Calculations on orthorhombic NaLi2Se8S (Imm2) with r²SCAN+D3(BJ)-ATM (remark: doubtful: the cell and its end members may not have kept one structure) yield a mixing energy relative to NaLi2Se9 and NaLi2S9 in the Imm2 structure of 16.28 meV per atom.